TaW$_3$Mo$_4$ [Pmmm] | r2SCAN | shear modulus 133 GPa | Young's modulus 346 GPa | Poisson ratio 0.30 | density 14.5 g/cm³ | hydrostatic bulk modulus 282 GPa | universal anisotropy index 0.17
Sr$_{10}$(PO$_4$)$_6$S [P-3] | r2SCAN | shear modulus 41.1 GPa | Young's modulus 105 GPa | Poisson ratio 0.28 | density 4.07 g/cm³ | hydrostatic bulk modulus 77.4 GPa | universal anisotropy index 0.03
TaNbMo4 [Cmmm] | r2SCAN | shear modulus 110 GPa | Young's modulus 287 GPa | Poisson ratio 0.31 | density 11.1 g/cm³ | hydrostatic bulk modulus 247 GPa | universal anisotropy index 0.24
TiNbGe$_2$As$_2$ [P4mm] | r2SCAN | shear modulus 86.3 GPa | Young's modulus 214 GPa | Poisson ratio 0.24 | density 7.19 g/cm³ | hydrostatic bulk modulus 135 GPa | universal anisotropy index 0.47
Y$_2$PtZn$_{16}$ [R3m] | r2SCAN | shear modulus 51.7 GPa | Young's modulus 132 GPa | Poisson ratio 0.28 | density 8.01 g/cm³ | hydrostatic bulk modulus 100 GPa | universal anisotropy index 0.10
La$_6$PtSn$_2$ [P-62m] | r2SCAN | shear modulus 19.8 GPa | Young's modulus 52.3 GPa | Poisson ratio 0.32 | density 7.24 g/cm³ | hydrostatic bulk modulus 48.6 GPa | universal anisotropy index 0.08
YPdAu$_2$ [Pmmn] | r2SCAN | shear modulus 41.0 GPa | Young's modulus 111 GPa | Poisson ratio 0.35 | density 13 g/cm³ | hydrostatic bulk modulus 126 GPa | universal anisotropy index 0.46
Al2CS [I-42d] | r2SCAN | shear modulus 74.6 GPa | Young's modulus 186 GPa | Poisson ratio 0.24 | density 2.67 g/cm³ | hydrostatic bulk modulus 121 GPa | universal anisotropy index 0.70
YScMgRu [P4mm] | r2SCAN | shear modulus 33.5 GPa | Young's modulus 86.0 GPa | Poisson ratio 0.28 | density 4.86 g/cm³ | hydrostatic bulk modulus 60.3 GPa | universal anisotropy index 1.5
LaNi$_2$Pt$_3$ [P6/mmm] | r2SCAN | shear modulus 79.1 GPa | Young's modulus 206 GPa | Poisson ratio 0.30 | density 13.8 g/cm³ | hydrostatic bulk modulus 171 GPa | universal anisotropy index 0.02
Sr$_3$MgPdO$_6$ [R-3c] | r2SCAN | shear modulus 68.5 GPa | Young's modulus 172 GPa | Poisson ratio 0.26 | density 5.51 g/cm³ | hydrostatic bulk modulus 118 GPa | universal anisotropy index 0.18
ZrNb2Mn3 [P4/mmm] | r2SCAN | shear modulus 35.9 GPa | Young's modulus 95.3 GPa | Poisson ratio 0.33 | density 7.35 g/cm³ | hydrostatic bulk modulus 91.0 GPa | universal anisotropy index 0.14
Ba11Cd6Sb12 [C2/m] | r2SCAN+rVV10 | shear modulus 22.7 GPa | Young's modulus 56.0 GPa | Poisson ratio 0.23 | density 5.78 g/cm³ | hydrostatic bulk modulus 34.3 GPa | universal anisotropy index 0.13
PrAsTe [Pnma] | r2SCAN+rVV10 | shear modulus 42.4 GPa | Young's modulus 105 GPa | Poisson ratio 0.24 | density 6.89 g/cm³ | hydrostatic bulk modulus 66.9 GPa | universal anisotropy index 0.31
Sr$_4$CuZnW$_2$O$_{12}$ [P4/m] | r2SCAN | shear modulus 45.7 GPa | Young's modulus 124 GPa | Poisson ratio 0.36 | density 6.95 g/cm³ | hydrostatic bulk modulus 147 GPa | universal anisotropy index 1.1
BaCaRu2Ge2 [P4mm] | r2SCAN | shear modulus 29.5 GPa | Young's modulus 72.3 GPa | Poisson ratio 0.22 | density 6.15 g/cm³ | hydrostatic bulk modulus 32.4 GPa | universal anisotropy index 3.1
ErNbO₄ [C2/c, #15] | r2SCAN | shear modulus 66.3 GPa | Young's modulus 175 GPa | Poisson ratio 0.32 | density 7.48 g/cm³ | hydrostatic bulk modulus 159 GPa | universal anisotropy index 0.84
CsFe$_4$HC$_{13}$O$_{13}$ [Cc] | r2SCAN+rVV10 | shear modulus 4.6 GPa | Young's modulus 12.1 GPa | Poisson ratio 0.33 | density 2.49 g/cm³ | hydrostatic bulk modulus 11.6 GPa | universal anisotropy index 1.9
Y$_7$CoI$_{12}$ [R-3] | r2SCAN+rVV10 | shear modulus 14.5 GPa | Young's modulus 35.6 GPa | Poisson ratio 0.23 | density 5.04 g/cm³ | hydrostatic bulk modulus 21.6 GPa | universal anisotropy index 0.20
Mg4PdAg2Au [R-3m] | r2SCAN | shear modulus 35.2 GPa | Young's modulus 92.7 GPa | Poisson ratio 0.32 | density 7.41 g/cm³ | hydrostatic bulk modulus 83.9 GPa | universal anisotropy index 1.8
La$_2$Rh$_2$Zn$_3$ [C2/m] | r2SCAN | shear modulus 29.1 GPa | Young's modulus 78.8 GPa | Poisson ratio 0.35 | density 8.01 g/cm³ | hydrostatic bulk modulus 88.2 GPa | universal anisotropy index 1.8
Chevrel-phase YMo$_6$Se$_8$ | r2SCAN | shear modulus 38.6 GPa | Young's modulus 99.7 GPa | Poisson ratio 0.29 | density 6.97 g/cm³ | hydrostatic bulk modulus 75.9 GPa | universal anisotropy index 1.1
Mg4Zr [I4/mmm] | r2SCAN | shear modulus 33.1 GPa | Young's modulus 81.4 GPa | Poisson ratio 0.23 | density 2.81 g/cm³ | hydrostatic bulk modulus 49.6 GPa | universal anisotropy index 2.0
Pd$_3$CuZn$_2$ [P4/mmm] | r2SCAN | shear modulus 40.0 GPa | Young's modulus 111 GPa | Poisson ratio 0.39 | density 10.4 g/cm³ | hydrostatic bulk modulus 165 GPa | universal anisotropy index 13
Ag$_5$Zn [R32] | r2SCAN | shear modulus 26.1 GPa | Young's modulus 72.2 GPa | Poisson ratio 0.38 | density 9.99 g/cm³ | hydrostatic bulk modulus 104 GPa | universal anisotropy index 0.58
Zr$_{11}$Os$_4$ [Fm-3m] | r2SCAN | shear modulus 42.4 GPa | Young's modulus 116 GPa | Poisson ratio 0.37 | density 9.58 g/cm³ | hydrostatic bulk modulus 143 GPa | universal anisotropy index 0.01
ZnScInS3 [Cmcm] | r2SCAN | shear modulus 15.5 GPa | Young's modulus 40.7 GPa | Poisson ratio 0.31 | density 3.99 g/cm³ | hydrostatic bulk modulus 33.8 GPa | universal anisotropy index 8.9
SrCo$_2$In$_5$ [Immm] | r2SCAN | shear modulus 33.9 GPa | Young's modulus 84.8 GPa | Poisson ratio 0.25 | density 7.12 g/cm³ | hydrostatic bulk modulus 56.3 GPa | universal anisotropy index 0.14
Sr$_5$Zn$_4$Ga [P4/mmm] | r2SCAN | shear modulus 19.4 GPa | Young's modulus 47.7 GPa | Poisson ratio 0.23 | density 4.36 g/cm³ | hydrostatic bulk modulus 29.1 GPa | universal anisotropy index 0.27
Pd$_2$Ge [P4/nmm] | r2SCAN | shear modulus 43.0 GPa | Young's modulus 118 GPa | Poisson ratio 0.38 | density 10.2 g/cm³ | hydrostatic bulk modulus 158 GPa | universal anisotropy index 1.1 [experiment: Pd2Ge (Fe2P type, P-62m): density 10.69 g/cm³ (X-ray density)]
Ba$_2$Pd$_6$BSb [R-3m] | r2SCAN | shear modulus 28.3 GPa | Young's modulus 76.6 GPa | Poisson ratio 0.36 | density 8.42 g/cm³ | hydrostatic bulk modulus 88.4 GPa | universal anisotropy index 0.34
MgPtF$_6$ [R-3] | r2SCAN | shear modulus 30.1 GPa | Young's modulus 70.9 GPa | Poisson ratio 0.18 | density 5.65 g/cm³ | hydrostatic bulk modulus 33.1 GPa | universal anisotropy index 3.2